Computed values

At the r2SCAN meta-GGA level, a (115)-oriented surface of Pt$_{15}$AlSn$_{4}$ intermetallic (P4/mmm) shows a hydrogen adsorption energy calculated with the r²SCAN functional of -0.75 eV, an energy of adsorption of OH (r²SCAN meta-GGA) of -0.30 eV and a r²SCAN adsorption energy difference ΔE_H − ΔE_OH of -0.45 eV.
According to r2SCAN meta-GGA, CrSi (P213) has a calculated band gap E$_{g}$ of 0.0 eV. Measurements on CrSi (P213) find a band gap of 0 eV (metallic, no gap).
According to r2SCANh, Ag8Ga7BO16 (C2/m) has a calculated band gap E$_{g}$ of 1.8 eV.
According to r2SCAN meta-GGA, RhB (rhodium boride) (P6$_{3}$/mmc) has a ΔH$_{f}$ of -0.4 eV/atom.
According to r2SCAN meta-GGA, interstitial H in ZnIn2GeN4 (I-42m) has a volume change on inserting one H atom of 10.5 Å³ and a change in total magnetic moment of the cell on adding one H atom of 0.00 μ_B.
According to r2SCAN+U, Li3Ti2V3O10 (P-1) has a maximum magnetic moment on an individual atom of 1.50 μ_B, a μ$_{0M}$ of 0.00 T and a magnetic energy difference ΔE = E$_{other}$ − E$_{FM}$ (lowest-energy other order) of -26 meV per magnetic atom.
According to HSE06 hybrid DFT, MgHgZn$_{2}$S$_{4}$ (magnesium mercury zinc sulfide) (I$\bar{4}$2m) has a calculated min. direct gap of 2.72 eV.
At the HSE06 hybrid DFT level, MgBe15Ge16P32 (P-4) shows a calculated band gap E$_{g}$ of 1.6 eV.
According to r2SCAN meta-GGA, Sc$_{2}$Fe$_{3}$Au intermetallic (R$\bar{3}$m) has an atomic volume of 16 Å^3/atom.
At the r2SCAN meta-GGA level, Y$_{12}$Al$_{3}$O$_{5}$ (yttrium aluminum oxide) (Ia$\bar{3}$d) shows a modulus of rigidity (G) of 38 GPa and an elastic modulus of 98 GPa.
At the r2SCAN meta-GGA level, dilute-limit Cu incorporation in V$_{3}$GaC (vanadium gallium carbide) (Cmcm) shows a solution enthalpy ΔH$_{sol}$ of copper of 0.52 eV, an enthalpy of solution of Cu at saturation of 0.52 eV, a misfit volume of Cu of -1.5 Å³ and a heat of solution at saturation minus that from the element of 0.00 eV.
At the the study of doping limits (r2SCAN, against HSE06's band edges) level, Ca$_{9}$Ge$_{3}$O$_{2}$ (P$\bar{3}$m1) shows a VBM-referenced Fermi energy at the hole-doping limit of -0.20 eV.
According to r2SCAN meta-GGA, VB$_{3}$ (vanadium boride) (C2/m) has a magnetic moment per atom of 0.0 μB/atom.
According to r2SCAN meta-GGA, B2 CoZr (Pm$\bar{3}$m) has a maximum magnetic moment on an individual atom of 1.50 μ_B, a μ$_{0M}$ of 0.35 T, an absolute value of the spin polarization at E$_{F}$ of 56 % and a magnetic energy difference ΔE = E$_{other}$ − E$_{FM}$ (lowest-energy other order) of 17.1 meV per magnetic atom.
At the r2SCAN meta-GGA level, La$_{2}$TlIn intermetallic (P4/mmm) shows a modulus of rigidity (G) of 20 GPa and an elastic modulus of 53 GPa.
At the r2SCAN meta-GGA level, a neutral selenium vacancy (VSe) in kesterite Cu$_{2}$Se$_{4}$SnZn (Se-rich growth conditions) shows an E$_{form}$ of 2.0 eV.
At the r2SCAN meta-GGA level, AsDyTe (Pnma) shows a ΔH$_{f}$ of -1.4 eV/atom.
At the r2SCAN+rVV10 level, Ni$_{2}$SSe$_{2}$Ta (P2$_{1}$/m) shows an atomic volume of 19 Å^3/atom.
At the r2SCAN+rVV10 level, a neutral cadmium vacancy (VCd) in Mg$_{2}$HgCdSe$_{4}$ (magnesium mercury cadmium selenide) (I$\bar{4}$2m) (Cd-rich growth conditions) shows an E$_{form}$ of 3.6 eV.
According to r2SCAN meta-GGA, a (10$\bar{2}$)-oriented surface of lammerite (As$_{2}$Cu$_{3}$O$_{8}$) has an E$_{surf}$ of 0.7 J m⁻².
At the the study of adsorption in HSE06+D4 (starting from r2SCAN's structures) level, a B$_{2}$LuO$_{6}$Sc(10$\bar{1}$4) slab (R$\bar{3}$) (slab: large) shows an energy of adsorption of H$_{2}$O from the D4-corrected HSE06 hybrid functional of -1.38 eV.
At the the study of a defect (r2SCAN+rVV10, against HSE06's band edges) level, interstitial C in Sb4Se3S3 (Pmc21) shows a ΔE$_{f}$ of the defect at midgap under optimal growth conditions for its formation of 2.58 eV and an interstitial E$_{f}$ at E$_{F}$ = E$_{g}$/2 (elemental chemical potential) of 2.58 eV.
At the r2SCAN+rVV10 level, Bi(N3)3 (R-3) shows a ΔH$_{f}$ of 0.5 eV/atom.
At the r2SCANh level, AlTi2O5 (Cmcm) shows a maximum magnetic moment on an individual atom of 0.31 μ_B, a μ$_{0M}$ of 0.00 T and a magnetic energy difference ΔE = E$_{other}$ − E$_{FM}$ (lowest-energy other order) of -2 meV per magnetic atom.